DFT results

* bare (001) surface of C54-TiSi2, surface Si atom (bonded to 2 Si and 4 Ti, and to Si of the adsorbate; 0.1 Å below the adsorbate-free surface's top heavy atom; one of 2 alike) beside reacted SiBr4 (split into Br2Si (on Si and Ti) and 2 × Br (on Ti)), 0.64 nm⁻² coverage: RPBE ΔSCF on r²SCAN+rVV10 geometries (remark: its lab check passed, but had no case like this; the thin slab distorts; the surface is metastable, as it has a lower form; other products may be lower) binding energy of the Si 2p3/2 photoemission line (zero at the Fermi level, calibrated using one measured line) 99.18 eV, Si 2p3/2 core-level shift with respect to the substrate line 0.10 eV
* hydroxylated β-Ga2O3(010), with 5.8 terminal OH and 5.8 bridging OH per nm², Si atom (in Cl5Si2; bonded to 2 Cl and Si, and to 2 O of the surface) of the adsorbed product of the step O-H* + Si2Cl6 → O-Si(SiCl3)Cl2* + HCl (SiCl3 = trichlorosilyl), coverage 0.73 per nm²: HSE06 ΔSCF on r²SCAN+rVV10 geometries (remark: its lab check passed, but had no case like this; the product may have lower forms) Si 2p3/2 BE (vs. E_vac of the adsorbate-free surface, one-point calibration to experiment) 107.49 eV